Calculated properties

DFT (r2SCAN) run on orthorhombic Sc2TiO5 [Cmcm], temperature: 300 finished: lattice thermal conductivity in its best direction at 300 K by the Boltzmann equation in r2SCAN = 9.78 W/(m K), mean lattice thermal conductivity with one isotope of each element at 300 K by the Boltzmann equation in r2SCAN = 9.26 W/(m K), share of the heat-carrying phonons' scattering that is by four-phonon collisions at 300 K by the Boltzmann equation in r2SCAN = 7.5 %, free path beyond which half of the heat is carried at 300 K by the Boltzmann equation in r2SCAN = 44.3 nm, lattice thermal conductivity along a at 300 K by the Boltzmann equation in r2SCAN = 9.64 W/(m K), lattice thermal conductivity along b at 300 K by the Boltzmann equation in r2SCAN = 8.32 W/(m K)
r²SCAN+rVV10 run on monoclinic Ba2Ag2Te3 [C2/m] finished: lattice thermal conductivity in its best direction at 300 K by the Boltzmann equation in r2SCAN = 0.56 W/(m K)
r²SCAN+rVV10 run on orthorhombic Mg2VN3 [Cmc21] finished: lattice thermal conductivity in its best direction at 300 K by the Boltzmann equation in r2SCAN = 38.06 W/(m K)
DFT (r2SCAN) run on La2N2S [C2/c] finished: lattice thermal conductivity in its best direction at 300 K by the Boltzmann equation in r2SCAN = 3.84 W/(m K)
DFT (r2SCAN) run on tetragonal Ag2CdGeTe4 [I-4] finished: lattice thermal conductivity in its best direction at 300 K by the Boltzmann equation in r2SCAN = 1.09 W/(m K)
DFT (r2SCAN) run on monoclinic lithium metatitanate finished: lattice thermal conductivity in its best direction at 300 K by the Boltzmann equation in r2SCAN = 3.53 W/(m K)
DFT (r2SCAN) run on cubic calcium antimonide [Ia-3] finished: lattice thermal conductivity in its best direction at 300 K by the Boltzmann equation in r2SCAN = 2.34 W/(m K)
DFT (r2SCAN) run on orthorhombic barium metatantalate [Pbam] finished: lattice thermal conductivity in its best direction at 300 K by the Boltzmann equation in r2SCAN = 8.76 W/(m K)
DFT (r2SCAN) run on monoclinic Zn2TeS [Cm] finished: lattice thermal conductivity in its best direction at 300 K by the Boltzmann equation in r2SCAN = 12.24 W/(m K)
r²SCAN+rVV10 run on Zn3BeTe4 [P-43m] finished: lattice thermal conductivity in its best direction at 300 K by the Boltzmann equation in r2SCAN = 16.46 W/(m K)
DFT (r2SCAN) run on rhombohedral lanthanum oxyfluoride finished: lattice thermal conductivity in its best direction at 300 K by the Boltzmann equation in r2SCAN = 8.15 W/(m K)
DFT (r2SCAN) run on orthorhombic Hf3MoN6 [Cmc21] finished: lattice thermal conductivity in its best direction at 300 K by the Boltzmann equation in r2SCAN = 7.33 W/(m K)